According to r²SCAN+U, CrSnO(BO3) (Pnma) (temp. 600 K) has a median mean free path (MFP) of heat-conducting phonons of 49 nm, a median group speed of heat-conducting phonon modes of 3.2 km/s and a median lifetime of heat-carrying phonons of 14 ps.